{"formula": "RuOF2(ads) → RuF2(ads) + O(ads) on the Ru(0001) surface", "xc": "rev-vdW-DF2", "remark": "further bonds break past the saddle", "length of the breaking Ru-O bond in the transition state [Å]": 2.48, "magnitude of the imaginary vibrational wavenumber at the saddle point, slab kept rigid [1/cm]": 214, "net Bader charge on the adsorbate in the activated complex [e]": -1.21, "ΔZPE‡ (forward) [eV]": -0.03}
{"formula": "a free-standing (111) film of 5 cation layers cut from cubic (Fm-3m) HfO2", "case": "at -1.5% biaxial strain, bare, held to its symmetry", "xc": "r²SCAN+rVV10", "remark": "not checked against measurements; keeps its phase only while its symmetry is held; the k-mesh can miss a band edge", "electron affinity measured from the bulk E_C to the mean of the two surface vacuum levels [eV]": 2.99}